First-principles data

PBEsol on HSE06 geometries gives a complex of Nb substituting for Hf and F substituting for O in baddeleyite-type HfO₂ (charge -1, spin 1/2, on the O site with 3 Hf at a mean 2.08 Å, about C1 symmetry, nucleus: O with 3 Hf at 2.12 to 2.20 Å and 1 Nb at 2.28 Å, 2.28 Å from the atom with the most spin) (remark: this charge is never the stable one) a ¹⁷O isotropic hyperfine coupling constant of 3.03 MHz, an anisotropic ¹⁷O hyperfine coupling constant b (A∥ = a + 2b) of -3.85 MHz, a ¹⁷O CQ of -1.02 MHz and a site spin magnetisation (Voronoi-cell integration) of 0.048 electrons.
PBEsol on HSE06 geometries predicts that Fe substituting for Ti in rutile TiO₂ (charge -1, spin 5/2, about D2h symmetry, nucleus: O with 3 Ti at 1.95 to 1.98 Å, 4.52 Å from the atom with the most spin, mean of 2 alike) has a ¹⁷O isotropic hyperfine coupling constant of -0.30 MHz, an anisotropic ¹⁷O hyperfine coupling constant b (A∥ = a + 2b) of -0.20 MHz, a ¹⁷O CQ of 0.96 MHz and a site spin magnetisation (Voronoi-cell integration) of 0.005 electrons.
DD-PBE0 on HSE06 geometries gives a complex of Ti substituting for Hf and Al substituting for Hf in ordered Hf₀.₅Zr₀.₅O₂ (Pc) (polar orthorhombic phase, Hf and Zr in alternate (001) planes, charge 0, spin 1/2, about C1 symmetry, nucleus: O with 1 Al at 1.87 Å, 1 Zr at 2.25 Å and 1 Ti at 2.71 Å, with the most spin) (remark: a lower, rearranged state exists) a ¹⁷O isotropic hyperfine coupling constant of -43.6 MHz, an anisotropic ¹⁷O hyperfine coupling constant b (A∥ = a + 2b) of -111 MHz, a ¹⁷O CQ of -11.7 MHz and a site spin magnetisation (Voronoi-cell integration) of 0.716 electrons.
DD-PBE0 on HSE06 geometries gives Sc substituting for Zr in monoclinic ZrO₂ (charge 0, spin 1/2, about C1 symmetry, nucleus: O with 2 Zr at 2.02 to 2.13 Å and 1 Sc at 2.06 Å, 2.79 Å from the atom with the most spin) (remark: a lower, rearranged state exists) a ¹⁷O isotropic hyperfine coupling constant of -4.82 MHz, an anisotropic ¹⁷O hyperfine coupling constant b (A∥ = a + 2b) of -5.37 MHz, a ¹⁷O CQ of 0.63 MHz and a site spin magnetisation (Voronoi-cell integration) of 0.030 electrons.